Calculations on Rh(hfac)* + O* → Rh(CF3C(O)CC(CF3)O)* + OH* over Rh(100), hfac being hexafluoroacetylacetonate (hfac: hexafluoroacetylacetonate) with harmonic transition-state theory on rev-vdW-DF2 (remark: this method missed its lab check on barriers; a bond is so stretched that an adsorbate may be little more than its pieces; a ligand is bound by another atom than usual; the barrier may be too low, as DFT didn't follow the whole path) yield a common logarithm of the rate constant of the back reaction in s⁻¹ per site, at 300 °C and unit coverages of 1.4.

Calculations on the reaction Mo(NH)(CO)3* → Mo(CO)3* + NH* on Mo/N-terminated β-Mo2N(001) with harmonic transition-state theory on RPBE//rev-vdW-DF2 (remark: a ligand is bound by another atom than usual) yield a common logarithm of the rate constant of the back reaction in s⁻¹ per site, at 300 °C and unit coverages of 12.0.

Calculations on H–I bond scission in HI* to give H* and I* on Si-terminated tetragonal MoSi2(112) in the presence of 14.5 preadsorbed O per nm² (1.24 nm² cell) with harmonic transition-state theory on r²SCAN+rVV10//rev-vdW-DF2 (remark: the same calculation in rev-vdW-DF2 missed its lab check on clean surfaces' barriers; the surface itself rearranges; the layer rearranges into a lower form than its reference; the layer has a lower arrangement that the search missed; may include a further rebuilding of the surface) yield a common logarithm of the rate constant of the back reaction in s⁻¹ per site, at 300 °C and unit coverages of -11.4.

Calculations on the reaction SiH2I2* → SiH2I* + I* on Si-terminated ZrSi2(021) (axes c < a < b) with harmonic transition-state theory on r²SCAN+rVV10//rev-vdW-DF2 (remark: the same calculation in rev-vdW-DF2 missed its lab check on barriers; a pose with a barely broken bond is lower) yield a common logarithm of the rate constant of the back reaction in s⁻¹ per site, at 300 °C and unit coverages of -5.0.

With harmonic transition-state theory on optB88-vdW//rev-vdW-DF2, we obtain for the reaction SiH3CH3* → SiH2CH3* + H* on Si-terminated NbSi2(10-12) precovered with 5.2 I per nm² (1.53 nm² cell) (remark: the same calculation in rev-vdW-DF2 missed its lab check on clean surfaces' barriers; the layer rearranges into a higher form than its reference, and a lower one may exist; the surface itself rearranges) a common logarithm of the rate constant of the back reaction in s⁻¹ per site, at 300 °C and unit coverages of 9.4.

Calculations on the reaction TaHCp2* → TaH(Cp)* + (Cp)* on N-terminated ε-TaN(10-11) with harmonic transition-state theory on rev-vdW-DF2 (remark: this method missed its lab check on barriers) yield a common logarithm of the rate constant of the back reaction in s⁻¹ per site, at 300 °C and unit coverages of 2.4.

With harmonic transition-state theory on r²SCAN+rVV10//rev-vdW-DF2, we obtain for decomposition of SiHCl3* to SiHCl2* + Cl* on Co/Si-terminated CoSi(100) preloaded with 8.5 Cl/nm² (1.17 nm² cell) (remark: the same calculation in rev-vdW-DF2 missed its lab check on clean surfaces' barriers; the surface itself rearranges; the layer rearranges into a higher form than its reference, and a lower one may exist; the energy of spin polarization is rev-vdW-DF2's; the saddle has no imaginary mode on a rigid slab; the slab's lower magnetic state isn't used) a common logarithm of the rate constant of the back reaction in s⁻¹ per site, at 300 °C and unit coverages of 9.2.

With harmonic transition-state theory on RPBE//rev-vdW-DF2, we obtain for the reaction Ir(MeCp)* + O* → Ir(cyclo[C(CH2)CHCHCHCH])* + OH* on Ir(100) (remark: an adsorbate's ring lies on the surface, and has nearly left its metal) a common logarithm of the rate constant of the back reaction in s⁻¹ per site, at 300 °C and unit coverages of 6.5.

With harmonic transition-state theory on RPBE//rev-vdW-DF2, we obtain for the surface reaction Ru(PF3)3_ads → Ru(PF3)2_ads + PF3_ads over Ru(0001) (remark: a ligand is bound by another atom than usual; an earlier saddle may be higher) a common logarithm of the rate constant of the back reaction in s⁻¹ per site, at 300 °C and unit coverages of 7.6.

With harmonic transition-state theory on RPBE//rev-vdW-DF2, we obtain for the elementary step RuF5* + AlH3* → AlH3F* + RuF4* on Al/Ru-terminated RuAl(110) a common logarithm of the rate constant of the back reaction in s⁻¹ per site, at 300 °C and unit coverages of 1.2.

Calculations on the reaction Al(N(CH3)2)(EtCp)* → Al(N(CH3)2)* + (EtCp)* on Al-terminated NiAl(100) with harmonic transition-state theory on rev-vdW-DF2 (remark: this method missed its lab check on barriers; the barrier may be far too high, as the top wasn't joined to the reactant; no saddle, as the path falls straight to the products) yield a common logarithm of the rate constant of the back reaction in s⁻¹ per site, at 300 °C and unit coverages of 2.0.

Calculations on the reaction Zr(C2H5)Cp2Cl* + H* → ZrCp2Cl* + C2H6* on Al-terminated D023-ZrAl3(110) with harmonic transition-state theory on optB88-vdW//rev-vdW-DF2 (remark: the same calculation in rev-vdW-DF2 missed its lab check on barriers) yield a common logarithm of the rate constant of the back reaction in s⁻¹ per site, at 300 °C and unit coverages of -2.5.

With harmonic transition-state theory on RPBE//rev-vdW-DF2, we obtain for the SiH2CH3–H bond-breaking step SiH3CH3* → SiH2CH3* + H* on Si-terminated CoSi2(111) with 5.4 CH3 nm⁻² preadsorbed (1.12 nm² cell) (remark: the surface itself rearranges; DFT didn't follow the whole path) a common logarithm of the rate constant of the back reaction in s⁻¹ per site, at 300 °C and unit coverages of 0.5 and a log10(reaction probability per collision from the gas) at 300 °C, site blocking by the layer ignored of -11.8.

Calculations on the SiH3Cl* → SiH2Cl* + H* reaction on PF3-precovered (3.1 PF3/nm²) RuSi(110) of CsCl type with Ru/Si termination (0.97 nm² cell) with harmonic transition-state theory on r²SCAN+rVV10//rev-vdW-DF2 (remark: the same calculation in rev-vdW-DF2 missed its lab check on clean surfaces' barriers) yield a common logarithm of the rate constant of the back reaction in s⁻¹ per site, at 300 °C and unit coverages of 9.2 and a log10(reaction probability per collision from the gas) at 300 °C, site blocking by the layer ignored of 0.0.

With harmonic transition-state theory on optB88-vdW//rev-vdW-DF2, we obtain for the reaction Pt(MeCp)(CH3)3* + O* → Pt(MeCp)(CH2)(CH3)2* + OH* on Pt(111) (remark: the same calculation in rev-vdW-DF2 missed its lab check on barriers; an adsorbate's ring lies on the surface, and has nearly left its metal) a common logarithm of the rate constant of the back reaction in s⁻¹ per site, at 300 °C and unit coverages of -8.6.

With harmonic transition-state theory on RPBE//rev-vdW-DF2, we obtain for the reaction SiH3Cl* → SiH3* + Cl* on Si-terminated PtSi(011) (axes b < a < c) precovered with 3.8 CH3 per nm² (1.58 nm² cell) a common logarithm of the rate constant of the back reaction in s⁻¹ per site, at 300 °C and unit coverages of -6.4 and a log10(reaction probability per collision from the gas) at 300 °C, site blocking by the layer ignored of -12.7.

Calculations on surface-mediated loss of the CH3CH(CH2)O ligand, Ti(CH3CH(CH2)O)* → Ti* + CH3CH(CH2)O*, on Si/Ti-terminated Ti5Si3(0001) with harmonic transition-state theory on rev-vdW-DF2 (remark: this method missed its lab check on barriers; the program warned about an electronic state; the barrier may be too low, as DFT didn't follow the whole path) yield a common logarithm of the rate constant of the back reaction in s⁻¹ per site, at 300 °C and unit coverages of 4.7.

Calculations on the reaction OH* → H* + O* on Si-terminated IrSi(011) (axes b < a < c) precovered with 15.3 Si per nm² (1.57 nm² cell) with harmonic transition-state theory on r²SCAN+rVV10//rev-vdW-DF2 (remark: the same calculation in rev-vdW-DF2 missed its lab check on clean surfaces' barriers; the surface itself rearranges; the barrier may be too high, as the path starts above the reactants' lowest state; the layer is metastable) yield a common logarithm of the rate constant of the back reaction in s⁻¹ per site, at 300 °C and unit coverages of -1.9.

With harmonic transition-state theory on optB88-vdW//rev-vdW-DF2, we obtain for the reaction Al(CH3)3* → Al(CH3)2* + CH3* on Al/Sc-terminated Al3Sc(111) precovered with 2.5 Me-amd per nm² (2.03 nm² cell, Me-amd: N,N'-dimethylacetamidinate) (remark: the same calculation in rev-vdW-DF2 missed its lab check on clean surfaces' barriers; the barrier may be too high, as the path starts above the reactants' lowest state; the surface itself rearranges; the layer rearranges into a higher form than its reference, and a lower one may exist) a common logarithm of the rate constant of the back reaction in s⁻¹ per site, at 300 °C and unit coverages of 4.7 and a log10(reaction probability per collision from the gas) at 300 °C, site blocking by the layer ignored of -2.3.

Calculations on the reaction Hf(N(CH3)2)2CpN* → Hf(N(CH3)2)2(Cp)* + N* on Hf/N-terminated HfN(100) with harmonic transition-state theory on r²SCAN+rVV10//rev-vdW-DF2 (remark: the same calculation in rev-vdW-DF2 missed its lab check on barriers; a lower minimum than the products' lies just after the saddle; only an estimate, as no saddle converged) yield a common logarithm of the rate constant of the back reaction in s⁻¹ per site, at 300 °C and unit coverages of 9.1.

Calculations on MoO2I2* → MoO2I* + I* on Mo(110) precovered with 8.9 C/nm² (1.12 nm² cell) with harmonic transition-state theory on RPBE//rev-vdW-DF2 (remark: the surface itself rearranges; the layer rearranges into a higher form than its reference, and a lower one may exist; the layer has a lower arrangement that the search missed; may include a further rebuilding of the surface) yield a common logarithm of the rate constant of the back reaction in s⁻¹ per site, at 300 °C and unit coverages of 10.2.

With harmonic transition-state theory on r²SCAN+rVV10//rev-vdW-DF2, we obtain for the reaction WF6* + Al* → WF5* + AlF* on W(110) (remark: the same calculation in rev-vdW-DF2 missed its lab check on barriers; the saddle is only one stage's, and another may be higher; DFT didn't follow the whole path) a common logarithm of the rate constant of the back reaction in s⁻¹ per site, at 300 °C and unit coverages of -15.8.

With harmonic transition-state theory on RPBE//rev-vdW-DF2, we obtain for the dissociation of adsorbed CH3CH2CH3 into adsorbed CH3CHCH3 and H on Ni/Si-terminated NiSi(010) (b < a < c setting) a common logarithm of the rate constant of the back reaction in s⁻¹ per site, at 300 °C and unit coverages of -1.0 and a log10 of the reaction probability per incident gas molecule at 300 °C of -17.5.

With harmonic transition-state theory on RPBE//rev-vdW-DF2, we obtain for SiH2I2* scission to SiH2I* + I* over Ni-terminated δ-phase Ni2Si (100) (lattice axes b < a < c) carrying 2.9 preadsorbed PF3 per nm² (1.05 nm² cell) (remark: the layer rearranges into a higher form than its reference, and a lower one may exist) a common logarithm of the rate constant of the back reaction in s⁻¹ per site, at 300 °C and unit coverages of 1.6 and a log10(reaction probability per collision from the gas) at 300 °C, site blocking by the layer ignored of -4.7.